Computed values

[DFT-LDA] Al₇As₄Sb₃ [R3]: me* = 0.35 mₑ
[r2SCAN meta-GGA] wolframite TaInO₄ [P2/c], -0.5% biaxial strain in the (001) plane: computed band gap Eg = 4.24 eV
[DFT (PBEsol)] La4NiO8 [Cmmm], +4.5% shear strain between [010] and [001]: computed min. direct gap = 0.825 eV
[r²SCAN+rVV10] WTa3S7Te [Pm]: computed band gap Eg = 0.00 eV
[DFT (PBEsol)] Ge₆Se₅Te [C2/m]: E_f = -0.22 eV/atom
[r2SCAN meta-GGA] ordered V₃Al₀.₅Ga₀.₅ [P-4m2], -1% biaxial strain in the (001) plane: DOS near EF (about ±0.4 eV) = 1.188 states/eV per atom, near-EF spin polarization = -12.55 %, maximum site-projected spin moment = 0.574 Bohr magnetons
[DFT (PBEsol)] ZnTiF6 [P-31c]: bulk elastic modulus = 30 GPa
[r2SCAN meta-GGA] double perovskite BiCuCs₂Cl₆: elastic-constant Debye temperature TD = 163.3 K
[MACE-MPA-0 (machine-learned potential)] MnFe [Pm-3m]: total energy with respect to the Pmma structure = 75.02 meV atom⁻¹
[MACE-MPA-0 (machine-learned potential)] RuBa₃O₅ [Immm]: bulk elastic modulus = 83 GPa
[HSE06 hybrid DFT] In₂BiLaO₆ [Pmn2₁], -1% biaxial strain in the (010) plane: computed min. direct gap = 4.100 eV, median of the energy distribution of optical transitions = 7.971 eV
[DFT (PBEsol)] double perovskite YBa₂SbO₆: median of the energy distribution of optical transitions = 8.643 eV
[DFT-LDA] PuB12 [Fm-3m], +1% uniaxial strain along [001]: magnetic moment per atom = 0.32 μ_B/atom
[HSE06 hybrid DFT] Co₅Y₂P₂ [P4/mmm], -1.5% biaxial strain in the (001) plane (remark: doubtful: the run may have ended in a false, metastable or unconverged electronic or spin state): DOS near EF (about ±0.2 eV) = 0.225 states/eV per atom, near-EF spin polarization = -9.54 %, maximum site-projected spin moment = 1.875 Bohr magnetons
[DFT (PBEsol)] YLuH2O2S2 [Pm], -1.2% biaxial strain in the (001) plane: threshold energy for strong absorption (10 per micrometer) = 3.501 eV, power reflection coefficient at 589 nm = 18.91 %, n(589 nm) = 2.539, k (589 nm) = 0.000, n(193 nm) = 2.189, k (193 nm) = 1.455
[HSE06+D3(BJ)] HfGeSeTe3 [Cmc21]: computed min. direct gap = 1.125 eV
[rMS-RPBEl] PdCo [Pmma], -1.5% biaxial strain in the (001) plane: DOS near EF (about ±0.2 eV) = 0.668 states/eV per atom, average Fermi velocity = 3.876 10⁵ m/s, near-EF spin polarization = -60.64 %, maximum site-projected spin moment = 2.062 Bohr magnetons; vs expt.: unstrained PdCo (phase not stated): ordered moment = 2 μB (for Co, neutron diffraction)
[HSE06 hybrid DFT] TaNb2WS8 [P-6m2]: DOS near EF (about ±0.4 eV) = 0.427 states/eV per atom
[r2SCAN meta-GGA] Pt₂Cu₃Fe₄ [Imm2], on the lattice of Fe4Pd3Pt2: magnetic moment per atom = 1.47 μ_B/atom
[HISS] L21 InNi₂U, +2.4% biaxial strain in the (001) plane: atomic volume = 17.7 Å^3/atom
[DFT (PBEsol)] CaCrCl6 [R-3]: c13 = 18.70 GPa, c33 = 45.59 GPa, c44 = 18.75 GPa, maximum site-projected spin moment = 2.073 Bohr magnetons, Poisson's ratio from the Hill-averaged bulk and shear moduli = 0.286, speed of sound (longitudinal, polycrystalline) = 3.909 km s⁻¹
[r2SCAN meta-GGA] CoNi₂Ge [F-43m]: E_f = -0.06 eV/atom
[HSE06+D3(BJ)] Ga₅H₉ [I4mm]: threshold energy for strong absorption (10 per micrometer) = 3.671 eV, power reflection coefficient at 589 nm = 13.79 %, n(589 nm) = 2.181, k (589 nm) = 0.000, n(193 nm) = 1.843, k (193 nm) = 1.469
[DFT (PBEsol)] orthorhombic AlAgO₂, +1% biaxial strain in the (001) plane: threshold energy for strong absorption (10 per micrometer) = 3.588 eV, power reflection coefficient at 589 nm = 13.51 %, n(589 nm) = 2.145, k (589 nm) = 0.171, n(193 nm) = 2.114, k (193 nm) = 0.872
[r2SCAN meta-GGA] Ga₆Fe₆Mn [Immm]: magnetic moment per atom = 1.31 μ_B/atom
[SevenNet-0 (machine-learned potential)] Pd2Cu3Ni2 [R3m]: atomic volume = 12.8 Å^3/atom
[HSE06 hybrid DFT] CuSr₂LiO₄ [P4/mmm]: computed min. direct gap = 2.424 eV
[DFT (PBEsol)] Mn2Ag5Ga [Pbam] (remark: not the ground state): bulk elastic modulus = 110 GPa
[DFT (PBEsol)] GaMgF₅ [C2/c], -3.6% biaxial strain in the (100) plane: harmonic average of the effective mass of holes over crystal directions = 3.655 mₑ, energy relative to the unstrained structure = 23.12 meV atom⁻¹, ⟨σ∥⟩ (tension positive) = -9.277 GPa
[HSE06 hybrid DFT] Ta2MnPd9 [I4/mmm], I4/mmm order with 56% unlike pairs: magnetic moment per atom = 0.43 μ_B/atom
[PET-MAD-S 1.6 (machine-learned potential)] GaZnIr₂ [Fm-3m]: E_f = -0.39 eV/atom
[r2SCAN meta-GGA] MnGe₄Se₅ [I4] (remark: not the ground state; doubtful): me* = 0.24 mₑ